MoCl_ads → Mo_ads + Cl_ads on Mo3Si(110), Si-terminated / rev-vdW-DF2 / Mo-Cl distance in the transition state (breaking bond) 4.04 Å / magnitude of the transition state's imaginary frequency (rigid slab) 64 cm-1 / net Bader charge on the adsorbate in the transition state -0.39 e / zero-point correction to the forward barrier -0.01 eV
In-Ga-Zn oxide (amorphous, 3:1:2 metal atomic ratio), O atom (bonded to 2 In and 1 Ga; 3.61 Å from the defect) at an O vacancy holding one H (charge +1; as H on metal; the missing O was bonded to 2 In and 2 Zn; nearest metals Zn at 1.8 Å, In at 2.1 Å, In at 2.5 Å, Zn at 2.6 Å and In at 3.1 Å) / LAK on r2SCAN geometries (remark: such values missed their lab check; a learned potential made the glass) / quadrupole coupling C_Q of ¹⁷O 4.24 MHz
amorphous SiO2 surface bearing 4.1 OH groups per nm², WF6 adsorbed on a full inhibitor layer of acetic acid (bound by AcOH + OH* → C2H3O2* + H2O; 3.4 per nm²), supercell area 1.45 nm², p_gas = 10 Pa / transition-state theory on HSE06-D3(BJ)//r2SCAN+rVV10 (remark: not checked against measurements; one patch of a glass that a learned potential made; the slab has a lower form; with estimated vibrations) / log10 of the equilibrium fractional coverage by the intact molecule, ignoring reactions (400 °C) -9.1
Co segregated at the fcc Cu Σ5 (210)[001] symmetric tilt GB, on Cu sites, solute coverage 3.5 atoms/nm² / DFT-PBEsol (remark: the solute's site lies off the boundary plane) / magnetic moment of the Co solute 1.45 μB
monolayer of GeS isostructural with SnS, -1% equibiaxial strain, relaxation seeded with a polar structure / r2SCAN+rVV10 (remark: not checked against measurements) / lattice constant along the armchair axis 4.550 Å / lattice constant along the zigzag axis 3.500 Å / thickness between its outer atomic planes 2.61 Å / polar displacement of the metals along the armchair axis 0.660 Å / in-plane 2D polarization 554 pC/m / effective charge of a metal atom over its polar displacement 4.2 e
one Co interstitial in porous carbon-doped oxide (SiCOH) with a methyl-to-Si ratio of 2/3, +1 charge state, average over supercells / r2SCAN+rVV10 on r2SCAN geometries (remark: not checked against measurements; the glass is a bond-switching model; a saddle is unconfirmed; a lower path may be missing) / barrier to migrate 10 Å from its lowest site 0.90 eV
the reaction MoOCl4* → MoOCl3* + Cl* on Mo(110) precovered with 5.3 Cl per nm², 1.12 nm² cell / RPBE//rev-vdW-DF2 (remark: this method puts whole depositions too far uphill; the layer rearranges into a higher form than its reference, and a lower one may exist; it may split as it lands) / reaction energy (each species adsorbed separately) -0.35 eV
amorphous Si44N62H26 (a model of SiN:H at 20 at.% H concentration), one H2O molecule, lowest-energy site in one cell, centered 2.13 Å from the nearest atom of the pristine glass, shortest contact H–N 1.90 Å / PBE0-D3(BJ) on r2SCAN+rVV10 geometries (remark: not checked against measurements; the glass is a bond-switching model; for the intact gas, which may also react with the glass) / solution energy (from the free gas, negative if bound) -0.86 eV